Simulation summary

Within optB88-vdW//rev-vdW-DF2, MoOCl₂* dissociation to MoCl₂* + O* at the (321) surface of molybdenum (remark: the same calculation in rev-vdW-DF2 missed its lab check) is found to have an activation energy from the adsorbed reactant of 0.36 eV.
Within DFT-HSE06, interstitial N in rutile GeO2 [P42/mnm] (in the lowest form on its migration path) (remark: not checked against measurements) is found to have a relaxation volume in charge state +1 with the Fermi level at the valence band maximum of 12.1 Å3 and a relaxation volume of the defect with charge +1, electron chemical potential at the CBM of 20.6 Å3.
Cl trapped at a vacancy of Si in NiSi [Pnma] (Cl next to 6 Ni, including the vacancy's formation, Cl taken from HCl with release of H2, removed Si referred to the pure element) was studied in PBEsol on rescaled r2SCAN geometries (remark: not checked against measurements), where its solution energy E_sol excluding zero-point energy equals 3.51 eV and its E_sol incl. r2SCAN ZPE equals 3.51 eV.
Within HSE06 ΔSCF on r2SCAN+rVV10 geometries, an O atom (in C3H9O3Si; bonded to C and O; accepting an H bond from O) of the adsorbed product of the step O-SiMe3* + O3 → O-SiMe2(CH2-OOOH)* (earlier: SiMe3(NMe2) binds at O-H and loses NMe2 as HNMe2) on (101)-oriented α-cristobalite SiO₂ with a single-silanol surface concentration of 4.9 × 10¹⁴ cm⁻² (coverage 0.61 per nm²) (remark: its lab check passed, but had no case like this; the product may have lower forms) is found to have a binding energy E_b of the oxygen 1s level with respect to the vacuum level of the surface without adsorbates (calibrated to one measured line) of 539.67 eV and a XPS chemical shift of O 1s from the substrate component of 1.71 eV.
Within DFT-r2SCAN, a Ga atom (bonded to 4 O; 3.73 Å from the defect) at an O vacancy (charge +2; the missing O was bonded to 1 In, 1 Ga and 2 Zn; nearest metals Zn at 2.1 Å, In at 2.2 Å, Zn at 2.3 Å, Ga at 2.6 Å and Ga at 3.6 Å) in amorphous InGaZnO₄ generated with a cooling rate of 3 K/ps (remark: not checked against measurements; a learned potential made the glass; includes a lasting rearrangement of the glass; without the cell's charged background, about 0.2 eV higher per unit of positive charge; with the core hole its sign may differ) is found to have a Ga 1s BE shift (initial state only) vs. mean Ga BE of the defect-free film of 0.32 eV and an initial-state chemical shift of the Ga 1s XPS binding energy from the same atom's defect-free value of 0.55 eV.
Within r2SCAN+rVV10, tetrakis(dimethylamido)zirconium adsorbed on TiN(111) with θ(O) = 1 at the next N sites and θ(H) = 1/3 on top of the O (0.93 nm² cell) (remark: not checked against measurements; a lower, reacted state exists) is found to have a molecular adsorption energy (negative if bound) of -0.67 eV.
Within PBE0-D3(BJ)//ωB97X-D3(BJ), the gas-phase dissociative electron attachment e⁻ + TeH(SiH3) → Te(SiH3)⁻ + H (remark: not checked against measurements) is found to have a reaction threshold energy from thermochemistry at 0 K of 0.31 eV.
The reaction SiMe2(tBu)(NMe2) → SiMe2(tBu)* + NMe2* (SiMe2(tBu)(NMe2) = (tert-butyl)(dimethylamino)dimethylsilane) on Ru (0001), bare (1.01 nm² cell) was studied in rev-vdW-DF2//r2SCAN+rVV10 (remark: not checked against measurements), where its ΔE, separated reactants → adsorbed products, annealed surface equals -1.85 eV.